Simulation summary

crystal & case & functional & remark & quadrupole coupling C_Q of ¹⁷O [MHz] & field-gradient asymmetry η \\
\hline
amorphous InGaZnO4 & O atom (bonded to 1 In, 1 Ga and 1 Zn; 3.16 Å from the defect) at an O vacancy (charge +2; the missing O was bonded to 1 In, 1 Ga and 1 Zn; nearest metals Zn at 2.3 Å, In at 2.6 Å, Ga at 2.7 Å, Zn at 3.2 Å and In at 3.4 Å) & r2SCAN & such values missed their lab check; a learned potential made the glass & 5.58 & 0.41 \\